First-principles data

[r2SCAN+rVV10] Bi2Hg2TaO4F4 (P21/c): width of the clear window above the lowest plasmon = 2.09 eV, width of the hyperbolic range of photon energy = 1.71 eV, chroma C* = 27, lightness L* = 51, redness a* = 19, yellowness b* = 19
[r2SCAN+rVV10] CsTl3Br4 (Pm-3m), (310) surface: surface energy = 0.18 J/m²